Calculated properties

With r2SCAN+U+rVV10, we obtain for Cl$_{7}$Cu$_{4}$Rb in Pmn2$_{1}$ a shortest Cu–Cl bond length of 2.21 angstrom and a shortest Rb–Cl bond length of 3.40 angstrom.

With DFT (r2SCAN), we obtain for KPr(SeO4)2 in P2_1/c a shortest Se–O bond length of 1.61 angstrom, a shortest Pr–O bond length of 2.47 angstrom and a shortest K–O bond length of 2.74 angstrom.

With r2SCAN+rVV10, we obtain for H$_{6}$HfK$_{2}$O$_{6}$ in R$\bar{3}$ a shortest O–H bond length of 0.99 angstrom, a shortest Hf–O bond length of 2.08 angstrom and a shortest K–O bond length of 2.73 angstrom.

Calculations on Ba$_{4}$Cu$_{6}$F$_{19}$ in I23 with DFT (r2SCAN) yield a shortest Cu–F bond length of 1.91 angstrom and a shortest Ba–F bond length of 2.69 angstrom.